We ran r²SCAN on Al3 B2 In1 P6 (P3m1, no. 156) and found that its frequency of the lowest Γ-point optical mode (negative values denote imaginary frequencies) is 52.00 cm-1.

We ran GW (G0W0 from r2SCAN) on ordered Cd₀.₂₅Zn₀.₇₅Te (R3m, no. 160) and found that its theoretical E_gap is 2.15 eV.

We ran PET-OMat-S (machine-learned potential) on Pd4Au (C2/m) and found that its bulk modulus is 156 GPa.

When Cd2 Mg2 Se1 Te3 (R3m, no. 160) is calculated with r²SCAN, the theoretical minimum direct band gap is 1.632 eV.

We ran HSE06 on Al1 Cu1 I4 (I4̄, no. 82) and found that its theoretical minimum direct band gap is 4.022 eV, its Hill-averaged shear modulus G_H is 5.10 GPa, its Young's modulus (Voigt–Reuss–Hill average) is 11.97 GPa, its elastic stiffness constant C11 is 10.91 GPa, its elastic stiffness constant C12 is -0.13 GPa and its elastic stiffness constant C13 is 6.13 GPa.

We ran PBEsol+D3(BJ) on CaMgO2 (P4/nmm) and found that its ΔE_f is -2.86 eV atom⁻¹.

We ran PBEsol on Cd3 Mg1 O1 Te3 (Pm, no. 6) (remark: without LO-TO splitting) and found that its highest optical phonon frequency at Γ is 496 cm-1.

We ran vdW-DF3-opt2 on Mg1 Ni3 S4 (P4̄3m, no. 215) (+4.5% shear strain between [001] and [110]) and found that its electronic DOS in a window of about ±0.2 eV centered on the Fermi energy is 0.859 states/eV per atom, its strain energy E_s is 2.522 meV per atom and its shearing stress (τ) is 1.050 GPa.